## orthorhombic Mg2Zn3S5 (space group Imm2, No. 44), neutral vacant Zn site (site 2 of 2), simulation box of 30 atoms
PBEsol results
remark: doubtful: the moment doesn't fit the electron count, so bands are partly filled on this k-mesh
total spin magnetic moment of the cell: 1.144 Bohr magnetons
largest local spin magnetic moment μ_spin: 0.215 Bohr magnetons

## HfZrSn2Se8 (space group P-3m1), As substituting for Se (site 2 of 4), 1 in 24
rev-vdW-DF2 results
remark: doubtful: the moment doesn't fit the electron count, so bands are partly filled on this k-mesh
total spin magnetic moment of the cell: 0.751 Bohr magnetons
largest local spin magnetic moment μ_spin: 0.108 Bohr magnetons

## Ra2MgF6 (space group I4/mmm), neutral F vacancy (2-fold site), 45-atom cell
BEEF-vdW results
total spin magnetic moment of the cell: 1 Bohr magnetons
largest local spin magnetic moment μ_spin: 0.026 Bohr magnetons

## monoclinic MgZn7O8 (space group Cm, No. 8), neutral vacant Zn site (site 6 of 7), simulation box of 32 atoms
r2SCAN results
total spin magnetic moment of the cell: 1.997 Bohr magnetons
largest local spin magnetic moment μ_spin: 0.409 Bohr magnetons